Simulation summary

Task: estimate the r²SCAN result for Ag3VS4 (Pmn21).
Answer: non-SOC r2SCAN band gap 0.82 eV

Task: estimate the r²SCAN result for LiBaScSe<sub>3</sub> (Cmcm, #63).
Answer: non-SOC r2SCAN band gap 1.49 eV

Q: What does r²SCAN give for elpasolite-type K<sub>2</sub>NaGaF<sub>6</sub> (Fm-3m, #225)?
A: The non-SOC r2SCAN band gap is 7.32 eV.

Task: estimate the r²SCAN result for CN<sub>3</sub>SO<sub>2</sub>F<sub>3</sub> (P2<sub>1</sub>/c, #14).
Answer: non-SOC r2SCAN band gap 5.08 eV

Q: What does r²SCAN give for Bi<sub>24</sub>V<sub>2</sub>O<sub>41</sub> (P222, #16)?
A: The non-SOC r2SCAN band gap is 2.15 eV.

Q: What does r²SCAN give for C15H16AlN3O (P-1)?
A: The non-SOC r2SCAN band gap is 2.26 eV.

Q: What does r²SCAN give for HfAuGa (F-43m)?
A: The non-SOC r2SCAN band gap is 0.71 eV.

Q: What does r²SCAN give for Hf<sub>7</sub>ZrO<sub>16</sub> (P1, #1)?
A: The non-SOC r2SCAN band gap is 4.77 eV.

Task: estimate the r²SCAN result for CaAg<sub>2</sub>S<sub>2</sub> (P-3m1, #164).
Answer: non-SOC r2SCAN band gap 1.28 eV

Q: What does r²SCAN give for RbKAs2P (Fmmm)?
A: The non-SOC r2SCAN band gap is 0.67 eV.

Task: estimate the r²SCAN result for Ti2CoRhAs2 (Pm).
Answer: non-SOC r2SCAN band gap 1.01 eV

Task: estimate the r²SCAN result for NaIn2AlF6 (Fm-3m).
Answer: non-SOC r2SCAN band gap 3.55 eV

Task: estimate the r²SCAN result for Mg2CdAs2 (P3m1).
Answer: non-SOC r2SCAN band gap 0.88 eV

Task: estimate the r²SCAN result for GaNbO4 (C2/m).
Answer: non-SOC r2SCAN band gap 4.05 eV

Q: What does r²SCAN give for Na2YNpO6 (P21/c)?
A: The non-SOC r2SCAN band gap is 1.44 eV.

Q: What does r²SCAN give for K<sub>4</sub>PbU<sub>3</sub>O<sub>12</sub> (Im-3m, #229)?
A: The non-SOC r2SCAN band gap is 1.77 eV.

Q: What does r²SCAN give for C<sub>9</sub>H<sub>13</sub>Cl<sub>2</sub>N<sub>3</sub>O (P-1, #2)?
A: The non-SOC r2SCAN band gap is 2.07 eV.

Q: What does r²SCAN give for PbPa2O7 (R-3m)?
A: The non-SOC r2SCAN band gap is 1.14 eV.

Q: What does r²SCAN give for Rb<sub>3</sub>HBrCl (P2<sub>1</sub>/m, #11)?
A: The non-SOC r2SCAN band gap is 3.79 eV.

Task: estimate the r²SCAN result for RbMgScF<sub>6</sub> (Imma, #74).
Answer: non-SOC r2SCAN band gap 6.89 eV

Q: What does r²SCAN give for C16H14O2 (P21)?
A: The non-SOC r2SCAN band gap is 3.11 eV.

Q: What does r²SCAN give for Rb<sub>2</sub>SiTe<sub>2</sub>Se (C2/m, #12)?
A: The non-SOC r2SCAN band gap is 1.81 eV.

Task: estimate the r²SCAN result for AgAs<sub>3</sub>S<sub>5</sub> (C2/m, #12).
Answer: non-SOC r2SCAN band gap 0.46 eV

Task: estimate the r²SCAN result for C<sub>4</sub>H<sub>5</sub>N (Pnma, #62).
Answer: non-SOC r2SCAN band gap 4.44 eV